DFT results

AuOsSc2 (P4/mmm)
functional: DFT (LDA)
average DOS within approximately ±0.2 eV of the Fermi level: 0.467 states/eV per atom
average Fermi velocity: 5.791 10⁵ m/s

ordered Ta2In0.5Ga0.5 (C2/m), under biaxial strain of +1% in the (001) plane
functional: DFT-r2SCAN
atomic volume: 18.2 Å^3/atom

MoSr3O6 (C2/m), pressure: 5 GPa
functional: DFT-HSE06
calculated energy band gap: 3.71 eV

IrCo5Ag2 (Amm2)
functional: DFT-HSE06
total magnetic moment per atom: 1.43 μB/atom